Simulation summary

SiH3Br on Si-terminated Mo3Si(110) | optB88-vdW//rev-vdW-DF2 (remark: the same calculation in rev-vdW-DF2 missed its lab check on binding energies; some starts fell apart, so it may be short-lived) | harmonic free energy of adsorption at 10 Pa and 200 °C -0.24 eV | harmonic free energy of adsorption at 10 Pa and 300 °C 0.02 eV | harmonic free energy of adsorption at 10 Pa and 400 °C 0.28 eV
AlCl2* dissociation to AlCl* + Cl* on the RhAl(110) surface exposing both Al and Rh | rev-vdW-DF2 (remark: this method missed its lab check) | activation energy from the adsorbed reactant 0.13 eV